Simulation summary

When a free-standing (101) slab of tetragonal (P42/nmc) ZrO2 with 6 cation layers (planes indexed in a 3.6 Å × 3.6 Å × 5.2 Å cell, no surface passivation, 2 substitutional Sm (Zr site, 2nd cation layer) and 1 vacant O site per 45 Å² cell) is calculated with PBEsol on r2SCAN+rVV10 geometries (remark: the same calculation in r2SCAN+rVV10 missed its lab check; the doped film is only metastable with the dopants in the middle), the Sm segregation energy relative to the central layer of the film, negative for favorable segregation is -0.383 eV per Sm. We ran r2SCAN+rVV10 on a free-standing (100) slab of polar orthorhombic (Pca21) HfO2 with 6 cation layers (2 Sm_Hf (2nd cation layer) + 1 V_O per 1×2 cell, cell area 51 Å², clean slab, polar axis ∥ [001]) (remark: this method missed its lab check; the doped film is only metastable with the dopants in the middle; includes a rearrangement of a face with the dopants in the middle) and found that its Sm segregation energy relative to the central layer of the film, negative for favorable segregation is -0.225 eV per Sm. When a free-standing slab model of the anatase (I41/amd) TiO2 (101) surface containing 6 cation layers (2×1 cell, bare, 2 Sm_Ti + 1 V_O per 39 Å² cell, dopants in the second cation layer) is calculated with r2SCAN+rVV10 (remark: this method missed its lab check), the Sm segregation energy relative to the central layer of the film, negative for favorable segregation is -0.226 eV per Sm. We ran r2SCAN+rVV10 on a free-standing (001) film of 6 cation layers cut from monoclinic (P21/c) Hf0.5Zr0.5O2 (Hf and Zr in alternate planes, 2×1 cell, bare, doped with 2 Sm for Hf and 1 O vacancy per 53 Å² cell, dopants in the second cation layer at the face with the lower vacuum level before doping) (remark: this method missed its lab check; includes a rearrangement of a face with the dopants in the middle) and found that its Sm segregation energy relative to the central layer of the film, negative for favorable segregation is 0.080 eV per Sm.